First-principles data

* tetragonal FeCu₂In₄ (I4/mmm): DFT-r2SCAN (remark: not the ground state) calculated density 8.311 g/cm³, nearest-neighbor distance averaged over all atoms 2.727 Å, length of lattice vector a 4.494 Å, c-axis lattice parameter 12.71 Å, average of the 11 shortest interatomic distances from the In site 2.941 Å
* InGaCdO4 (Imma): DFT-r2SCAN calculated density 6.795 g/cm³, nearest-neighbor distance averaged over all atoms 2.055 Å, length of lattice vector a 6.165 Å, unit-cell parameter b 6.413 Å, c-axis lattice parameter 8.925 Å, average of the 4 shortest interatomic distances from the Cd site 2.178 Å
* rhombohedral Na₂LiAg₃C₆ (R32): DFT-HSE06 calculated density 3.032 g/cm³, nearest-neighbor distance averaged over all atoms 1.758 Å, length of lattice vector a 7.308 Å, c-axis lattice parameter 15.93 Å, mean interatomic distance between lithium and its 6 nearest neighbouring atoms 2.325 Å, mean interatomic distance between sodium and its 6 nearest neighbouring atoms 2.615 Å
* monoclinic Cu₂CdSiSeTe₃ (Cm): DFT-r2SCAN calculated density 5.706 g/cm³, nearest-neighbor distance averaged over all atoms 2.484 Å, length of lattice vector a 8.536 Å, unit-cell parameter b 8.568 Å, c-axis lattice parameter 7.158 Å, lattice parameter β (conventional cell) 125.8 deg
* Ag2Zn2AlInSe6 (P1): DFT-r2SCAN calculated density 5.311 g/cm³, nearest-neighbor distance averaged over all atoms 2.458 Å, length of lattice vector a 7.166 Å, unit-cell parameter b 7.169 Å, c-axis lattice parameter 7.222 Å, mean interatomic distance between indium and its 4 nearest neighbouring atoms 2.603 Å
* tetragonal Ni₅Ag (P4/mmm): DFT-r2SCAN calculated density 9.519 g/cm³, nearest-neighbor distance averaged over all atoms 2.454 Å, length of lattice vector a 2.564 Å, c-axis lattice parameter 10.65 Å, average of the 12 shortest interatomic distances from the Ag site 2.681 Å
* Mg3CdSe4 (R-3m): DFT-PBEsol calculated density 4.997 g/cm³, nearest-neighbor distance averaged over all atoms 2.742 Å, length of lattice vector a 3.891 Å, c-axis lattice parameter 38.11 Å, average of the 6 shortest interatomic distances from the Cd site 2.799 Å
* tetragonal AgGa₃ (P4/mmm): DFT-r2SCAN calculated density 7.452 g/cm³, nearest-neighbor distance averaged over all atoms 2.914 Å, length of lattice vector a 4.121 Å, c-axis lattice parameter 4.160 Å, average of the 12 shortest interatomic distances from the Ag site 2.923 Å
* rhombohedral NaZnSH (R-3m): DFT-r2SCAN calculated density 3.054 g/cm³, nearest-neighbor distance averaged over all atoms 2.055 Å, length of lattice vector a 3.776 Å, c-axis lattice parameter 32.08 Å, average of the 3 shortest interatomic distances from the S site 2.361 Å
* B1 beryllium telluride: DFT-r2SCAN calculated density 5.861 g/cm³, nearest-neighbor distance averaged over all atoms 2.685 Å, length of lattice vector a 5.370 Å, minimum nearest-neighbour distance for Be 2.685 Å [experiment: BeTe (zincblende, F-43m): density = 5.09 g/cm³ (calculated density)]
* monoclinic MnCo₃Ni (Cm): DFT-PBEsol (remark: doubtful) calculated density 9.322 g/cm³, nearest-neighbor distance averaged over all atoms 2.432 Å, length of lattice vector a 7.738 Å, unit-cell parameter b 3.443 Å, c-axis lattice parameter 5.469 Å, lattice parameter β (conventional cell) 134.8 deg
* monoclinic WInO₄ (C2/m): DFT-HSE06 calculated density 8.459 g/cm³, nearest-neighbor distance averaged over all atoms 1.969 Å, length of lattice vector a 9.703 Å, unit-cell parameter b 6.047 Å, c-axis lattice parameter 4.858 Å, lattice parameter β (conventional cell) 92.39 deg